DFT results

1. P63/mmc ScAl3C3(0001) on P3121 Te(10-10): r2SCAN+rVV10 ideal work of separation 1.93 J/m^2, shortest distance across the interface 2.14 Å, interfacial dipole shift -2.37 eV
2. CuAu$_3$(111) [Pm-3m]/Cr$_2$AlC(0001) [P6$_3$/mmc] junction: r2SCAN+rVV10 ideal work of separation 4.07 J/m^2, shortest distance across the interface 2.70 Å, interfacial contact potential 0.450 eV
3. R-3m Y2C(0001) on I41/amd Mo2N(001): r2SCAN+rVV10 ideal work of separation 2.94 J/m^2, shortest distance across the interface 2.51 Å, interfacial contact potential 0.326 eV
4. Pt(111) [Fm-3m]/ZrSi(001) [Cmcm] junction, fit 4: r2SCAN+rVV10 ideal work of separation 4.79 J/m^2, shortest distance across the interface 2.32 Å, interfacial contact potential 2.23 eV
5. Li$_3$NbO$_4$(100) [I-43m]/BN(100) [F-43m] junction: r2SCAN+rVV10 ideal work of separation 1.92 J/m^2, shortest distance across the interface 1.39 Å, interfacial dipole shift -1.89 eV
6. AlF$_3$(01-12) [R-3c]/ScTaO$_4$(010) [P2/c] junction: r2SCAN+rVV10 ideal work of separation 1.11 J/m^2, shortest distance across the interface 1.91 Å, interfacial dipole shift 2.54 eV
7. Pm-3m TaIr3(100) on P63/mmc NiSb(10-10): r2SCAN+rVV10 ideal work of separation 3.11 J/m^2, shortest distance across the interface 2.45 Å, interfacial contact potential 0.383 eV
8. I41/amd Sn(110) on R-3m PtTe(0001), fit 2: r2SCAN+rVV10 ideal work of separation 0.579 J/m^2, shortest distance across the interface 3.05 Å, interfacial contact potential -0.311 eV
9. Fm-3m Pd(110) on Cmcm InPO4(112): r2SCAN+rVV10 (remark: this method failed a lab check: work of separation) ideal work of separation 1.30 J/m^2
10. Pt(100) [Fm-3m]/TlInSe$_2$(110) [I4/mcm] junction: r2SCAN+rVV10 (remark: this method failed a lab check: work of separation) ideal work of separation 1.61 J/m^2
11. LuIr$_2$(111) [Fd-3m]/Cu(111) [Fm-3m] junction, fit 2: r2SCAN+rVV10 ideal work of separation 3.62 J/m^2, shortest distance across the interface 2.56 Å, interfacial contact potential 0.551 eV
12. InAs(110) [F-43m]/PbTi$_3$O$_7$(100) [P2$_1$/m] junction: r2SCAN+rVV10 ideal work of separation 0.362 J/m^2, shortest distance across the interface 1.81 Å, interfacial dipole shift 0.949 eV
13. Cu(110) [Fm-3m]/GaPO$_4$(10-12) [P3$_1$21] junction, fit 3: r2SCAN+rVV10 (remark: this method failed a lab check: work of separation) ideal work of separation 1.57 J/m^2
14. AlGa$_3$N$_4$(010) [Cm] [wurtzite (11-20)]/InGa$_3$N$_4$(010) [Cm] [wurtzite (11-20)] junction: r2SCAN+rVV10 ideal work of separation 3.97 J/m^2, shortest distance across the interface 1.93 Å, interfacial dipole shift 0.141 eV
15. Cu(111) [Fm-3m]/Ti$_3$InN(100) [Pm-3m] junction: r2SCAN+rVV10 ideal work of separation 2.90 J/m^2, shortest distance across the interface 2.16 Å, interfacial contact potential 1.35 eV
16. R-3m As(0001) on I-42d MgGeP2(110): r2SCAN+rVV10 (remark: this method failed a lab check: work of separation) ideal work of separation 0.375 J/m^2